| Formula | Space group | System | Functional | Remark | Result |
|---|---|---|---|---|---|
| NaLi2WF6 | R-3 | - | BLYP | doubtful: it includes the strain energy of another functional's geometry | formation energy -2.49 eV/atom |
| Pd3S | Cmcm, No. 63 | +1% biaxial strain in the (010) plane | WC | - | calculated band gap 0.00 eV |